Simulation summary

Crystal	Space group	System	Method	Remark	Result
trigonal C3 Nb1 Ta3 W2	No. 156	ordered P3m1 structure with 12% unlike-atom pairs	r2SCAN+SOC	-	formation energy per atom -0.49 eV per atom
tetragonal Ag1 Ni1 Ti4	No. 123	ε_biax = +1% in the (110) plane	HSEsol	-	computed band gap 0.00 eV
tetragonal Mn1 Ni2 Sb1	No. 123	in the MnNi2As lattice	PBEsol	doubtful: it relaxed to a cell whose proportions differ from the given one's by over 8%	computed band gap 0.00 eV
tetragonal Ga2 Hf1 Pd9	No. 123	-	BEEF-vdW	-	N(E) within ~0.4 eV of EF 0.639 states/eV per atom
hexagonal Ba2 Cu1 Li1 P2	No. 187	-	PBE0-1/3	-	computed band gap 2.24 eV
orthorhombic Co2 Cr1 Ru3	No. 38	-	SevenNet-l3i5 (machine-learned potential)	-	atomic volume 12.9 Å³ per atom
monoclinic Ba1 Cd2 Rb2 Se4	No. 12	-	HSE06	-	computed band gap 2.21 eV
monoclinic B2 O9 S2	No. 5	ε_biax = +1% in the (001) plane	mTASK	-	computed band gap 10.18 eV
monoclinic C6H7N3OS	No. 14	-	r2SCAN+D3(BJ)-ATM	-	computed minimum direct band gap 2.588 eV
Ti2NbCo4Ge4	Immm	-0.75% biaxial strain in the (010) plane	LDA	-	N(E) within ~0.4 eV of EF 0.765 states/eV per atom
HfMoSi2C4	P3m1	-	r2SCAN+SOC	-	atomic volume 12.4 Å³ per atom
cubic Cu3 Nb1	No. 221	-	r2SCAN	doubtful	atomic volume 13.9 Å³ per atom